Ti (Im-3m) by GFN1-xTB (tight binding) -> energy relative to the hcp structure 137.8 meV/atom